When gaseous NbF5(thf) (name: pentafluoro(tetrahydrofuran)niobium) is calculated with G0W0@ωB97X-D3(BJ)//ωB97X-D3(BJ) (remark: not checked against measurements), the IE of occupied level 19, numbered from the top with degenerate levels merged is 20.9 eV, the IE of occupied level 20, numbered from the top with degenerate levels merged is 21.0 eV, the IE of occupied level 21, numbered from the top with degenerate levels merged is 25.0 eV, the IE of occupied level 22, numbered from the top with degenerate levels merged is 26.2 eV, the IE of occupied level 23, numbered from the top with degenerate levels merged is 33.3 eV and the IE of occupied level 24, numbered from the top with degenerate levels merged is 35.0 eV.

We ran r2SCAN ΔSCF on a nitrogen substitutional on oxygen complexed with a calcium substitutional on hafnium in monoclinic HfO2 (P2_1/c, monoclinic) (charge +3, on the O site with 3 Hf at 2.04 to 2.14 Å, atom: O with 1 N at 1.40 Å, 2 Hf at 2.21 to 2.44 Å and 1 Ca at 2.43 Å, 1.4 Å from the defect) (remark: such values missed their lab check) and found that its O 1s core-level shift relative to the same site in the perfect crystal is 3.32 eV, its O 1s binding energy minus its site-averaged value in the defect-free lattice is 3.08 eV, its initial-state contribution to the O 1s core-level shift relative to the same site in the perfect crystal is 3.09 eV and its final-state term of the O 1s CLS (referenced to the equivalent site in the defect-free bulk) is 0.23 eV.

When wz-Al0.75Sc0.25N with Si and compensating vacancies on 6.25% and 2.08% of the cation lattice sites, respectively ((0001) film with εxx = εyy = -1% in the film plane, one Al32Sc12Si3N48 SQS supercell, all dipoles reversed together via the layered hexagonal structure) is calculated with r2SCAN+rVV10, the V‡ per cation site is 19.96 Å3, the saddle-point c/a ratio is 1.433 and the theoretical electronic band gap (at the transition state) is 2.3 eV.

We ran ωB97M-V/C-PCM//B3LYP-D4 on the aqueous cleavage of the Si-Ge bond of Si(OH)3-Ge(GeH3)3 (a cluster model of SiGe) by F⁻ (3 further explicit waters, etchant at 1 mol/L, associative path) (remark: this method missed its lab check; the change with temperature is unreliable; ωB97M-V's barriers for Ge and SiGe are far above those from measured etch rates) and found that its decadic logarithm of the Eyring–Polanyi rate per bond in s⁻¹ at 80 °C with etchant at 1 mol dm⁻³ is 5.1.

When O diffusion along the coincidence interface of W(001) with TiN(001) (8:9 supercell match, relative rotation 45°, with the strain (-0.2% and -0.2%) applied to TiN) is calculated with GGA-PBEsol (remark: the same calculation in r2SCAN missed its lab check; an idealized interface), the segregation energy relative to the most stable site in bulk W (negative = favourable) is -3.72 eV.

When a silicon dangling bond back-bonded to three oxygen atoms near the interface of SiO2 with Si0.75Ge0.25(001) coherently strained to Si (3.6 Å into the amorphous SiO2 from interface 2, total charge 0, reaction: Si• + NH3 → Si-NH2 + H) is calculated with LC-ωPBE (remark: one path at one site in one model; the bonds that change differ from those named; the products have a lower arrangement; not checked against measurements), the ΔEFS vs. DB⁰ + NH3(g) is -0.12 eV.

When argon interstitial migration in Ta2N (P-31m, trigonal) is calculated with r2SCAN+rVV10 on rescaled r2SCAN geometries (remark: not checked against measurements; the lowest interstitial has a host atom off its site, which may take a high barrier to reach; in the undisturbed crystal it would dissolve less, bind to vacancies more strongly and perhaps move faster; the small cell strains the saddle, raising its energy), the 3D migration energy barrier Em without zero-point correction is 1.42 eV and the activation energy for three-dimensional migration including r2SCAN zero-point energy is 1.42 eV.

We ran r²SCAN on an O atom (bonded to 1 In, 1 Ga and 2 Zn; 3.12 Å from the defect) at an O vacancy (charge +2; the missing O was bonded to 1 In and 2 Zn; nearest metals Zn at 2.0 Å, In at 2.2 Å, Zn at 2.4 Å, Ga at 2.7 Å and Ga at 2.7 Å) in amorphous InGaZnO4 (a-InGaZnO4) (remark: such values missed their lab check; a learned potential made the glass) and found that its ¹⁷O NMR quadrupolar coupling parameter C_Q is -2.37 MHz and its ηQ is 0.37.